DFT results

Task: estimate the r2SCAN+rVV10 on r2SCAN geometries result for an added Ag atom in a-Na2Si2O5 (charge 0 e, most stable site in each amorphous cell, cell-averaged) (remark: not checked against measurements; a learned potential made the glass).
Answer: dissolution energy relative to bulk Ag 2.40 eV and E_sol vs. isolated Ag atom -0.77 eV

Q: What does r2SCAN+rVV10 give for one NH3 molecule in low-k organosilicate glass (SiCOH) with a 1:1 CH3:Si ratio (Si22C22O33H66 supercell) (most stable site in a single supercell, center 2.46 Å from the nearest unperturbed host atom, shortest guest–host distance d(H–O) = 2.27 Å) (remark: not checked against measurements; the glass is a bond-switching model)?
A: The E_sol (vs. free gas, < 0 if bound) is -0.38 eV and the ZPE term in the dissolution energy is 0.05 eV.

Task: estimate the r2SCAN+rVV10 on r2SCAN geometries result for an added Cu atom in a-Nb2O5 (defect charge +2, E_F at mid-gap, mean over cells (lowest-energy site in each)) (remark: not checked against measurements; a learned potential made the glass; the glass settled further in some cells).
Answer: dissolution energy relative to bulk Cu -0.76 eV and E_sol vs. isolated Cu atom -4.90 eV

Q: What does RPBE on r2SCAN geometries give for Cu_C in ZrC (space group No. 225) (chemical-potential range limited by precipitation of the pure elements or by vacancies forming spontaneously, without other compounds as competing phases) (remark: not checked against measurements)?
A: The Cu impurity formation energy in the Zr-rich limit, referenced to bulk Cu is 1.95 eV and the Cu impurity formation energy in the C-rich limit, referenced to bulk Cu is 2.82 eV.

Q: What does HSE06 on r2SCAN geometries give for an extra Cu atom in amorphous Si2N2O (charge +1, Fermi level at mid-gap, mean over cells' lowest sites) (remark: not checked against measurements; a learned potential made the glass; the guest binds to a flaw of the glass in some cells)?
A: The E_sol vs. isolated Cu atom is -1.85 eV.

Task: estimate the PBE0-D3(BJ) on r2SCAN+rVV10 geometries result for one H2O molecule in methylated silica glass (SiCOH) with three Si atoms for every two methyl groups (simulation cell Si27C18O45H54) (most stable site in a single supercell, center 1.96 Å from the nearest unperturbed host atom, shortest guest–host distance d(H–O) = 2.15 Å) (remark: not checked against measurements; the glass is a bond-switching model).
Answer: E_sol (vs. free gas, < 0 if bound) -0.43 eV

Q: What does PBEsol on r2SCAN geometries give for Mn_i in TaC (space group No. 225) (remark: not checked against measurements)?
A: The dissolution energy of Mn, referenced to bulk Mn is 5.93 eV.

Task: estimate the r2SCAN on r2SCAN+rVV10 geometries result for one HCl molecule in Si42C10O64 model of amorphous silicon oxycarbide containing 9 at.% carbon and no hydrogen (most stable site in a single supercell, center 2.96 Å from the nearest unperturbed host atom, shortest guest–host distance d(H–O) = 1.70 Å) (remark: not checked against measurements; the glass is a bond-switching model; for the intact gas, which may also react with the glass).
Answer: E_sol (vs. free gas, < 0 if bound) -0.31 eV

Task: estimate the DFT (r2SCAN) result for Cu_Ti in TiN (space group No. 225) (chemical-potential range limited by precipitation of the pure elements or by vacancies forming spontaneously, without other compounds as competing phases) (remark: not checked against measurements).
Answer: Cu impurity formation energy in the Ti-rich limit, referenced to bulk Cu 3.71 eV and Cu impurity formation energy in the N-rich limit, referenced to bulk Cu 1.50 eV

Q: What does PBEsol on r2SCAN geometries give for an additional indium atom in an amorphous SiOCN matrix containing 11% hydrogen (defect charge +3, E_F at mid-gap, mean over cells (lowest-energy site in each)) (remark: not checked against measurements; the glass is a bond-switching model; the glass settled further in some cells)?
A: The dissolution energy relative to bulk In is 6.90 eV and the E_sol vs. isolated In atom is 4.17 eV.

Q: What does HSE06 on r2SCAN geometries give for an added Mg atom in a-MgSiO3 (defect charge +2, E_F at mid-gap, mean over cells (lowest-energy site in each)) (remark: not checked against measurements; a learned potential made the glass; the glass settled further in some cells)?
A: The E_sol vs. isolated Mg atom is -4.20 eV.

Q: What does DFT (r2SCAN) give for an extra Ru atom in amorphous Ti38B25N37 (relaxed from the largest voids, mean over sites) (remark: not checked against measurements; a learned potential made the glass)?
A: The dissolution energy relative to bulk Ru is 0.57 eV.